Computed values

the second transition state in the aqueous cleavage of the Si-Si bond of SiF3-SiH2BH3⁻ (a cluster model of boron-doped silicon) by water, 3 further explicit waters, in pure water, associative path; at this point: Si-Si breaks and H transfer; B3LYP-D4/C-PCM; Si-Si distance (bond to the leaving group) 2.492 Å; magnitude of the imaginary frequency 1380 cm-1
earliest first-order saddle point in the aqueous HF2⁻ cleavage of the Si-Si linkage of Si(OH)3-SiH2F, a cluster representing silicon, 3 further explicit waters, etchant at 1 mol/L, associative path; at this point: Si-F forms; B3LYP-D4/C-PCM; Si-Si distance (bond to the leaving group) 2.337 Å; magnitude of the imaginary frequency 90 cm-1; Si-F distance (forming bond) 2.099 Å; angle between the forming bond and the bond to the leaving group 78 degrees
first transition state in the aqueous cleavage of the Si-Si bond of Si(OH)2-Si on an edge of a ten-atom cage cut from silicon and capped with H, as on a (100) face (a cluster model of silicon) by water (helped by H3PO4), 3 further explicit waters, etchant at 1 mol/L, associative path; at this point: Si-O forms; B3LYP-D4/C-PCM; Si-Si distance (bond to the leaving group) 2.416 Å; magnitude of the imaginary frequency 96 cm-1; Si-O distance (forming bond) 2.245 Å; angle between the forming bond and the bond to the leaving group 176 degrees
third transition state in the aqueous cleavage of the Si-Si bond of SiH2F-SiH3 (a cluster model of silicon) by water (helped by H3PO4), 3 further explicit waters, etchant at 1 mol/L, associative path; at this point: 2 H transfers; B3LYP-D4/C-PCM; Si-Si distance (bond to the leaving group) 4.137 Å; magnitude of the imaginary frequency 689 cm-1
second transition state in the aqueous cleavage of the Si-Si bond of SiH2F-SiH3 (a cluster model of silicon) by HF with H3O⁺, 3 further explicit waters, etchant at 1 mol/L, its parts already together, associative path; at this point: Si-Si breaks and H transfer; B3LYP-D4/C-PCM; Si-Si distance (bond to the leaving group) 2.856 Å; magnitude of the imaginary frequency 119 cm-1
first transition state in the aqueous oxidation of the Si-Si bond of SiF-Si at a corner of a ten-atom cage cut from silicon and capped with H, as on a (111) face (a cluster model of silicon) by ClO⁻, 3 further explicit waters, etchant at 1 mol/L, multistep oxidation; at this point: Si-O forms; B3LYP-D4/C-PCM (remark: the vibrations don't confirm a saddle); Si-Si distance (bond to the leaving group) 2.348 Å; magnitude of the imaginary frequency 20 cm-1; Si-O distance (forming bond) 3.386 Å; angle between the forming bond and the bond to the leaving group 75 degrees
the first intermediate in the aqueous cleavage of the Si-Si bond of Si(SiH3)(OH)2-SiH3 (a cluster model of silicon) by HF2⁻, 1 further explicit water, etchant at 1 mol/L, associative path; at this point: adduct; B3LYP-D4/C-PCM; Si-Si distance (bond to the leaving group) 2.357 Å; Si-F distance (new bond) 1.784 Å; angle between the new bond and the bond to the leaving group 89 degrees
second transition state in the aqueous oxidation of the Si-Si bond of SiF3-SiF3 (a cluster model of silicon) by H2O2, 3 additional explicit water molecules, 1 M etchant, stepwise oxidation; B3LYP-D4/C-PCM; Si-Si distance (bond to the leaving group) 2.298 Å; magnitude of the imaginary frequency 67 cm-1
activated complex in the gas-phase addition reaction between MoOCl3 and Si2H6 that gives Mo(SiH3O)(SiH3)Cl3, along the doublet reaction coordinate; ωB97X-V; Si-Si distance (breaking bond) 2.80 Å; Si-Si Mayer bond order (breaking bond) 0.41; Mo-Si distance (forming bond) 2.63 Å; Mo-Si Mayer bond order (forming bond) 0.67; Si-O distance (forming bond) 2.09 Å; Si-O Mayer bond order (forming bond) 0.46